Calculated properties

rhombohedral ordered Mg0.5Cd0.5SnO3 (R3, rhombohedral)
functional: GGA-PBEsol
bulk elastic modulus: 145 GPa

In2Si2O7 (C2/m), Pd substituting for In, 1 in 6
functional: vdW-DF2
cell spin magnetic moment: 1 μ_B
maximum local spin moment: 0.600 μ_B

monoclinic PdSe2O5 (C2/c, monoclinic), silver-for-palladium substitution, 1 of 4 replaced
functional: vdW-DF-C09
cell spin magnetic moment: 1 μ_B
maximum local spin moment: 0.376 μ_B

SnSi6C (Cm), (010) surface, 7.3 Å film
functional: rev-vdW-DF2
remark: doubtful: the gap is so narrow that the bands may be crossed or inverted
calculated bandgap: 0.05 eV